## OH-terminated amorphous SiO$_2$ (4.1 OH nm⁻²), reaction [C4H7O2]* + MoCl5 → Cl* + [C4H7O2]MoCl4 at a full inhibitor layer of butanoic acid (bound by nPrCOOH + OH* → C4H7O2* + H2O; 3.4 per nm²), 1.45 nm² supercell, gas pressure 10 Pa
transition-state theory on HSE06-D3(BJ)//r2SCAN+rVV10 results
remark: not checked against measurements; one patch of a glass that a learned potential made; the separated products may be too high; the slab has a lower form; with estimated vibrations
Arrhenius desorption energy E$_{des}$ of the gaseous product, T = 400 °C: 1.07 eV
400 °C desorption rate constant of the gaseous product, as log10(k/s⁻¹): 11.3